Simulation summary

## amorphous InGaZnO4 (cooled at 3 K/ps), O atom (bonded to 3 Ga; 3.35 Å from the defect) at interstitial H (charge +1; as a hydroxyl; nearest metals Zn at 2.5 Å, In at 2.6 Å, Ga at 2.9 Å, Zn at 2.9 Å and Zn at 3.1 Å)
LAK on r2SCAN geometries results
remark: such values missed their lab check; a learned potential made the glass; includes a lasting rearrangement of the glass
quadrupole coupling C_Q of ¹⁷O: 5.86 MHz